Simulation summary

When the polar Pca2₁ phase of Hf0.5Zr0.5O2 with 12.5 cat.% Ti ((111)-oriented film at +2% biaxial strain, single Hf14Zr14Ti4O64 special quasirandom structure, lowest unconstrained polarization-switching path found for 32 formula units) is calculated with HSE06 on r²SCAN+rVV10 geometries (remark: not checked against measurements), the switching barrier is 24.3 meV per formula unit. We ran r²SCAN+rVV10 on Y,V-codoped polar orthorhombic HfO2 (Pca2₁) with 9.38% Y and 9.38% V on the cation sites (no applied stress, one quasirandom Hf26Y3V3O64 supercell, lowest-energy route found for polarity inversion of 32 f.u., path unconstrained) (remark: not checked against measurements; the path passes a structure below both polar states) and found that its switching barrier is 23.8 meV per formula unit.